Simulation summary

[PBE] Al2In3P3Sb2 (Cm): energy of mixing from In5P3Sb2 and Al5P3Sb2 in the Cm structure = 12.06 meV/atom